Calculated properties

## clean Al(111) + 3.6 H/nm², recoil ejection of AlH from the surface, AlH group with 6 Al–Al bonds to the solid and its Al at 1.61 Å below the outermost atom, launched as a whole along the outward normal, 0.83 nm² surface cell, T = 0 K
r2SCAN molecular dynamics results
remark: not checked against measurements
residual outward E_trans of escaped AlH (est., E_recoil = 3.645 eV): 0.13 eV
residual outward E_trans of escaped AlH (est., E_recoil = 4.735 eV): 1.33 eV